Calculated properties

With B3LYP-D4/C-PCM with no outer waters, we obtain for [VO(H2O2)(O2)2]− in water (roughly pentagonal pyramidal, singlet, ligand bound by 4 O and 1 OH, protonated at O and coordinated O; ligand, in any protonation state: peroxide) a distance from the most positive H to its bonded O atom of 0.979 Å, a zero-point energy correction of 115.3 kJ mol⁻¹ and a co-ordination number of the vanadium centre of 6.
Calculations on aqueous [GeCl4(OH)2]²⁻ (octahedral, singlet) with B3LYP-D4/C-PCM with no outer waters yield a distance from the most positive H to its bonded O atom of 0.971 Å, a zero-point energy correction of 81.7 kJ mol⁻¹ and a co-ordination number of the germanium centre of 6.
With B3LYP-D4/C-PCM with no outer waters, we obtain for aqueous-phase [La(H2O)9]3+ (tricapped trigonal prismatic, singlet) a distance from the most positive H to its bonded O atom of 0.970 Å, a zero-point energy correction of 554.2 kJ mol⁻¹ and a co-ordination number of the lanthanum centre of 9.
Calculations on [RuF(H2O)5]⁺ in aqueous solution (octahedrally coordinated, singlet spin state) with B3LYP-D4/C-PCM with no outer waters yield a distance from the most positive H to its bonded O atom of 0.971 Å, a zero-point energy correction of 333.1 kJ mol⁻¹ and a co-ordination number of the ruthenium centre of 6.
With B3LYP-D4/C-PCM with no outer waters, we obtain for the aqueous [Ga(C2H7O7P2)(H2O)4]²⁺ ion (octahedral, singlet, ligand bound by 2 phosphoryl O, protonated at alcohol O and phosphoryl O ×3; ligand, in any protonation state: 1-hydroxyethane-1,1-diphosphonate) a distance from the most positive H to its bonded O atom of 0.976 Å, a zero-point energy correction of 581.7 kJ mol⁻¹ and a co-ordination number of the gallium centre of 6.
With B3LYP-D4/C-PCM with no outer waters, we obtain for [Cu(C2H2N3)(H2O)4]⁺ in aqueous solution (square pyramidal, doublet, ligand bound by 1 ring N; ligand, in any protonation state: 1,2,3-triazole) a distance from the most positive H to its bonded O atom of 0.972 Å, a zero-point energy correction of 389.2 kJ mol⁻¹ and a co-ordination number of the copper centre of 5.
With B3LYP-D4/C-PCM with no outer waters, we obtain for the aqueous [Hf(C4H4O6)(H2O)6]²⁺ ion (square antiprismatic, singlet, ligand bound by 1 alcohol O and 1 carboxyl O, protonated at alcohol O and carboxyl O; ligand, in any protonation state: L-tartrate) a distance from the most positive H to its bonded O atom of 0.972 Å, a zero-point energy correction of 640.1 kJ mol⁻¹ and a co-ordination number of the hafnium centre of 8.
With B3LYP-D4/C-PCM with no outer waters, we obtain for the aqueous [Ba(NH3)(H2O)8]²⁺ ion (capped square antiprismatic, singlet) a distance from the most positive H to its bonded O atom of 0.970 Å, a zero-point energy correction of 579.3 kJ mol⁻¹ and a co-ordination number of the barium centre of 9.
With B3LYP-D4/C-PCM with no outer waters, we obtain for [Hf(H3SiO4)(OH)3(H2O)2] (solvent: water) (distorted octahedral, singlet, ligand bound by 1 O, protonated at O ×3; ligand, in any protonation state: silicate) a distance from the most positive H to its bonded O atom of 0.971 Å, a zero-point energy correction of 349.5 kJ mol⁻¹ and a co-ordination number of the hafnium centre of 6.
With B3LYP-D4/C-PCM with no outer waters, we obtain for [Fe(NO3)3(H2O)2] (solvent: water) (pentagonal bipyramidal, sextet, ligand bound by 5 O; ligand, in any protonation state: nitrate) a distance from the most positive H to its bonded O atom of 0.973 Å, a zero-point energy correction of 257.9 kJ mol⁻¹ and a co-ordination number of the iron centre of 7.
Calculations on [MoF2(H2O)4]⁺ in aqueous solution (quartet state, octahedral geometry) with B3LYP-D4/C-PCM with no outer waters yield a distance from the most positive H to its bonded O atom of 0.973 Å, a zero-point energy correction of 268.6 kJ mol⁻¹ and a co-ordination number of the molybdenum centre of 6.
With B3LYP-D4/C-PCM with no outer waters, we obtain for aqueous [AsCl2(OH)2]⁻ (seesaw, singlet) a distance from the most positive H to its bonded O atom of 0.975 Å, a zero-point energy correction of 74.1 kJ mol⁻¹ and a co-ordination number of the arsenic centre of 4.
With B3LYP-D4/C-PCM with no outer waters, we obtain for aqueous [Mn(C2H2N3)(H2O)5]⁺ (octahedral, sextet, ligand bound by 1 ring N; ligand, in any protonation state: 1,2,4-triazole) a distance from the most positive H to its bonded O atom of 0.971 Å, a zero-point energy correction of 442.4 kJ mol⁻¹ and a co-ordination number of the manganese centre of 6.
Calculations on the aqueous [Au(OH)(H2O)3]²⁺ ion (singlet, square-planar structure) with B3LYP-D4/C-PCM with no outer waters yield a distance from the most positive H to its bonded O atom of 0.981 Å, a zero-point energy correction of 239.1 kJ mol⁻¹ and a co-ordination number of the gold centre of 4.
With B3LYP-D4/C-PCM with no outer waters, we obtain for aqueous [Zn(C8H4O4)(H2O)5] (octahedral, singlet, ligand bound by 1 carboxyl O; ligand, in any protonation state: phthalate) a distance from the most positive H to its bonded O atom of 0.971 Å, a zero-point energy correction of 603.9 kJ mol⁻¹ and a co-ordination number of the zinc centre of 6.
With B3LYP-D4/C-PCM with no outer waters, we obtain for [In(HO2)3(H2O)3] (solvent: water) (octahedral, singlet, ligand bound by 3 O, protonated at O ×3; ligand, in any protonation state: peroxide) a distance from the most positive H to its bonded O atom of 0.972 Å, a zero-point energy correction of 326.1 kJ mol⁻¹ and a co-ordination number of the indium centre of 6.
Calculations on [TiF3(OH)(H2O)2] (solvent: water) (distorted octahedral structure, 2S + 1 = 1) with B3LYP-D4/C-PCM with no outer waters yield a distance from the most positive H to its bonded O atom of 0.972 Å, a zero-point energy correction of 177.0 kJ mol⁻¹ and a co-ordination number of the titanium centre of 6.
With B3LYP-D4/C-PCM with no outer waters, we obtain for [Al(OH)2(H2O)3]⁺ in aqueous solution (singlet trigonal-bipyramidal complex) a distance from the most positive H to its bonded O atom of 0.972 Å, a zero-point energy correction of 267.9 kJ mol⁻¹ and a co-ordination number of the aluminum centre of 5.
Calculations on [Ru(OH)4(H2O)2] (solvent: water) (six-coordinate octahedral, total spin 1) with B3LYP-D4/C-PCM with no outer waters yield a distance from the most positive H to its bonded O atom of 0.972 Å, a zero-point energy correction of 272.6 kJ mol⁻¹ and a co-ordination number of the ruthenium centre of 6.
With B3LYP-D4/C-PCM with no outer waters, we obtain for [TiO(SO4)(H2O)4] (solvent: water) (distorted octahedral, singlet, ligand bound by 1 sulfuryl O; ligand, in any protonation state: sulfate) a distance from the most positive H to its bonded O atom of 0.971 Å, a zero-point energy correction of 314.7 kJ mol⁻¹ and a co-ordination number of the titanium centre of 6.
With B3LYP-D4/C-PCM with no outer waters, we obtain for [In(HO2)(OH)(H2O)4]⁺ in aqueous solution (octahedral, singlet, ligand bound by 1 O, protonated at O; ligand, in any protonation state: peroxide) a distance from the most positive H to its bonded O atom of 0.973 Å, a zero-point energy correction of 332.7 kJ mol⁻¹ and a co-ordination number of the indium centre of 6.
With B3LYP-D4/C-PCM with no outer waters, we obtain for [Au(C3H3O4)(OH)(H2O)2]⁺ in aqueous solution (square planar, singlet, ligand bound by 1 carboxyl O, protonated at carboxyl O; ligand, in any protonation state: malonate) a distance from the most positive H to its bonded O atom of 0.978 Å, a zero-point energy correction of 346.0 kJ mol⁻¹ and a co-ordination number of the gold centre of 4.
With B3LYP-D4/C-PCM with no outer waters, we obtain for [Sr(SO4)(H2O)7] (solvent: water) (dodecahedral, singlet, ligand bound by 1 sulfuryl O; ligand, in any protonation state: sulfate) a distance from the most positive H to its bonded O atom of 0.970 Å, a zero-point energy correction of 478.7 kJ mol⁻¹ and a co-ordination number of the strontium centre of 8.
Calculations on aqueous [Ga(C4H2O4)(H2O)4]⁺ (octahedral, singlet, ligand bound by 2 carboxyl O; ligand, in any protonation state: maleate) with B3LYP-D4/C-PCM with no outer waters yield a distance from the most positive H to its bonded O atom of 0.974 Å, a zero-point energy correction of 424.4 kJ mol⁻¹ and a co-ordination number of the gallium centre of 6.
Calculations on the aqueous [Ga(C5H7O2)(H2O)4]²⁺ ion (octahedral, singlet, ligand bound by 2 carbonyl O; ligand, in any protonation state: acetylacetonate) with B3LYP-D4/C-PCM with no outer waters yield a distance from the most positive H to its bonded O atom of 0.973 Å, a zero-point energy correction of 559.8 kJ mol⁻¹ and a co-ordination number of the gallium centre of 6.
Calculations on aqueous-phase [TiF(H2O)5]3+ (octahedrally coordinated, singlet spin state) with B3LYP-D4/C-PCM with no outer waters yield a distance from the most positive H to its bonded O atom of 0.977 Å, a zero-point energy correction of 330.6 kJ mol⁻¹ and a co-ordination number of the titanium centre of 6.
Calculations on aqueous [RuF2(OH)2(H2O)2]⁻ (octahedral, doublet) with B3LYP-D4/C-PCM with no outer waters yield a distance from the most positive H to its bonded O atom of 0.973 Å, a zero-point energy correction of 210.1 kJ mol⁻¹ and a co-ordination number of the ruthenium centre of 6.
Calculations on aqueous [Si(C2H4NO2)2(OH)3]⁻ (trigonal bipyramidal, singlet, ligand bound by 2 amine N; ligand, in any protonation state: glycinate) with B3LYP-D4/C-PCM with no outer waters yield a distance from the most positive H to its bonded O atom of 0.967 Å, a zero-point energy correction of 490.2 kJ mol⁻¹ and a co-ordination number of the silicon centre of 5.
With B3LYP-D4/C-PCM with no outer waters, we obtain for aqueous [Sn(C3H4N2)(OH)(H2O)2]⁺ (distorted seesaw, singlet, ligand bound by 1 ring N, protonated at ring N; ligand, in any protonation state: pyrazole) a distance from the most positive H to its bonded O atom of 0.972 Å, a zero-point energy correction of 348.8 kJ mol⁻¹ and a co-ordination number of the tin centre of 4.
Calculations on [BiF2(OH)(H2O)2] (solvent: water) (distorted square-pyramidal geometry, singlet state) with B3LYP-D4/C-PCM with no outer waters yield a distance from the most positive H to its bonded O atom of 0.971 Å, a zero-point energy correction of 162.5 kJ mol⁻¹ and a co-ordination number of the bismuth centre of 5.
Calculations on aqueous-phase C2H6NO2⁺ (singlet, protonated at O on N, amide N and carbonyl O; ligand, in any protonation state: acetohydroxamate) with B3LYP-D4/C-PCM with no outer waters yield a distance from the most positive H to its bonded O atom of 0.979 Å and a zero-point energy correction of 236.6 kJ mol⁻¹.
Calculations on the aqueous [Ni(C2H7NO)(H2O)4]²⁺ ion (octahedral, triplet, ligand bound by 1 alcohol OH and 1 amine N, protonated at coordinated alcohol O; ligand, in any protonation state: ethanolamine) with B3LYP-D4/C-PCM with no outer waters yield a distance from the most positive H to its bonded O atom of 0.971 Å, a zero-point energy correction of 527.0 kJ mol⁻¹ and a co-ordination number of the nickel centre of 6.